TaB2 in P6/mmm, no. 191, migration of the In interstitial by RPBE on r²SCAN geometries (remark: not checked against measurements) → migration barrier within the (001) plane 2.10 eV, Em (3D), upper bound 5.01 eV, dissolution energy of In at the rate-limiting saddle point (reference: bulk indium) 14.36 eV, relative energy of the true interstitial configuration, referenced to the most stable configuration with the atom on a host site 0.39 eV, direct interstitial hopping barrier (no intermediate substitutional configuration) 4.60 eV
one Br atom on free-standing graphene with a Stone-Wales defect by rev-vdW-DF2 on r²SCAN+rVV10 geometries (remark: r2SCAN+rVV10 missed the one such barrier measured; bonds of the sheet break open; the atom probably desorbs more easily than it passes; partly strain, at r2SCAN+rVV10's lattice constant) → energy barrier for passing through the sheet from the landing site 7.32 eV
molecular N2 at an interstitial site in a-Ga-Zn-O (Ga:Zn atomic ratio 5:1), Fermi level at the conduction band minimum, against N2 gas by r2SCAN (remark: a learned potential made the glass; not checked against measurements; without dispersion) → standard deviation of the defect formation energy over void-adjacent sites (q = 0) 0.35 eV
clean CoSi2(111) with the surface stacking sequence Si/Co/Si, Si atom (in I2Si; bonded to 2 I, and to Co and Si of the surface) of reacted SiI4 (split into I2Si (on Co and Si) and 2 × I (on Co and Si)), coverage 0.91 per nm² by r²SCAN+rVV10 (remark: other products may be lower) → distance from Si to its nearest bonded I neighbour 2.46 angstrom, max. Si-I bond distance 2.74 angstrom, Si–Co bond length to the surface 2.19 angstrom, bond length from adsorbate Si to surface Si 2.36 angstrom, perpendicular height above the outermost heavy atom of the adsorbate-free substrate 1.5 angstrom
Nb2O5 glass, reaction Nb-O + NH3 → Nb-NH2 + H-O of one molecule with one Nb-O bond, at one 1.86 Å bond picked for a low product, with the attacked Nb bonded to 5 O, and the leaving O to 2 Nb at an angle of 110° to the bond by PBE0-D3(BJ) on r²SCAN+rVV10 geometries (remark: barely checked against measurements; a learned potential made the glass; other bonds change too; probably about 0.2 eV too low, to judge by coupled cluster on molecules; the search is unsure in glasses with a metal; the attacked bond doesn't fully break; counted from a lower form of the glass) → transition-state energy relative to the gas-phase molecule and pristine glass 0.20 eV
fluorinated monoclinic HfO2(-111), with 18.3 F per nm², one impact of a neutral 50 eV Xe atom, incident along the normal, aimed at a point 0.1 Å from the highest Hf atom, on a line that passes 0.54 Å from F 1.8 Å above the top and 0.10 Å from Hf at the top, slab at 0 K, depths below the host's highest atom, negative above it by r²SCAN molecular dynamics (remark: one trajectory, not a mean) → projectile depth d(t = 1.3 fs) -5.32 angstrom, projectile depth d(t = 8.9 fs) -4.67 angstrom, projectile depth d(t = 16.5 fs) -4.02 angstrom, projectile depth d(t = 24.3 fs) -3.37 angstrom, projectile depth d(t = 33.9 fs) -2.68 angstrom, projectile depth d(t = 44.3 fs) -2.05 angstrom
gas-phase dissociative ionization e⁻ + TiCl2(NMe2) → TiCl2 + NMe2⁺ (rearranged) + 2 e⁻ by ωB97M-V//ωB97X-D3(BJ) (remark: not checked against measurements; unsure, as CCSD(T) disagrees) → thermochemical threshold Eth(0 K) 9.10 eV
the reaction Al(EtCp)Cl2* → Al(EtCp)Cl* + Cl* on Al/Ru-terminated RuAl(110) by harmonic transition-state theory on rev-vdW-DF2 (remark: this method missed its lab check on barriers; an adsorbate's ring lies on the surface, and has nearly left its metal) → log10 of the rate constant of the forward reaction in s⁻¹ at 200 °C 8.5, log10 of the rate constant of the forward reaction in s⁻¹ at 300 °C 9.2, log10 of the rate constant of the forward reaction in s⁻¹ at 400 °C 9.7, common logarithm of the rate constant of the back reaction in s⁻¹ per site, at 300 °C and unit coverages 9.9
BN in F-43m, no. 216, migration of the Sb interstitial, path: the lowest for long-range travel, charge +3 by PBEsol (remark: depends on the cell's size; a rival form or path lies close; not checked against measurements) → ΔVm (> 0 if the migration barrier rises under compression) 6.1 Å³, dE_m/dε for in-plane biaxial strain, (001) plane (ε > 0 in tension, min. over orientations) -582 meV/%, dE_m/dε for in-plane biaxial strain, (001) plane (ε > 0 in tension, max. over orientations) 142 meV/%, min. dE_m/dε over orientations (uniaxial stress ∥ [110], tensile ε > 0) -427 meV/%, maximum strain derivative of the migration barrier over orientations, uniaxial stress along [110] (tensile strain positive) 84 meV/%
monoclinic ZrO2 in P21/c, no. 14, Pt atom occupying a Zr lattice site, charge +2, spin 1, about C1 symmetry, nucleus: O with 1 Pt at 1.98 Å and 3 Zr at 2.24 to 2.45 Å, 2.94 Å from the atom with the most spin by DD-PBE0 on HSE06 geometries (remark: a lower, rearranged state exists) → ¹⁷O Fermi contact term -4.49 MHz, ¹⁷O dipolar hyperfine coupling T (A∥ = a_iso + 2T) -11.0 MHz, CQ(¹⁷O) -6.38 MHz, N↑ − N↓ in the atom's Voronoi cell 0.135 electrons
Ti substituting for Ga near the a-HfO2/a-InGa3Zn2O8 interface, 0.5 Å into the amorphous InGa3Zn2O8 from interface 2, at a site bonded to 4 O, Fermi level at the VBM of amorphous InGa3Zn2O8, against hcp Ti and α-Ga by HSE06 (remark: one site in one model; includes a wider rearrangement of the stack; not converged with the cell's size; a hybrid's energy for a metal is a doubtful reference; not checked against measurements) → E^f (q = +1) -5.97 eV, E^f (q = 0) -2.26 eV
wurtzite AlN in P63mc, Ga on Al's site next to a vacancy of Al, charge -2, spin 1/2, about Cs symmetry, nucleus: N with 3 Al at 1.79 to 1.80 Å, 3.49 Å from the atom with the most spin by DD-PBE0 on HSE06 geometries (remark: rough, as it's sensitive to the k-mesh) → isotropic hyperfine parameter A_iso of ¹⁴N 1.11 MHz, axial part b of the ¹⁴N hyperfine interaction (A∥ = a_iso + 2b) 1.19 MHz
V2N in P-31m, no. 162, Fe atom occupying a N lattice site, the lowest of the inequivalent sites by optB86b-vdW on r²SCAN geometries (remark: not checked against measurements) → defect formation energy of dissolved Fe, chemical potentials set by bulk Fe and N2 5.47 eV
IrSi in Pnma, P migration by the interstitial mechanism, at rest P takes a site of Si and pushes that atom out, at the highest saddle for diffusion along [010], P next to 5 Ir and 3 Si, host Si displaced off the lattice sites by r2SCAN → minimum P-Ir distance 2.28 angstrom, minimum P-Si distance 2.36 angstrom, P–vacancy distance (vacancy on the nearest ideal Si site) 1.14 angstrom, P hop length 0.84 angstrom
clean Nb(110) single-crystal surface, ordered monolayer of the amine C12H27N (R-NH2 → RNH2*, R = dodecyl), 4.34 molecules per nm², 1 per cell by rev-vdW-DF2 (remark: this kind of calculation missed its lab check) → monolayer thickness d between the uppermost atoms of the uncoated substrate and of the molecules, neglecting H 15.0 angstrom
diamond cubic Si in Fd-3m, no. 227, defect pair of an interstitial Li atom and a substitutional Pt impurity, charge 0, spin 1/2, about C1 symmetry, nucleus: Li with 9 Si at 2.44 to 2.76 Å and 1 Pt at 2.50 Å, part of the defect, 2.5 Å from the atom with the most spin by HSE06 (remark: the ground state is unsure) → A(⁷Li) principal value (smallest in magnitude) -0.09 MHz, ⁷Li principal hyperfine coupling constant of intermediate magnitude 0.39 MHz, largest-magnitude principal component of the ⁷Li HFC tensor -1.61 MHz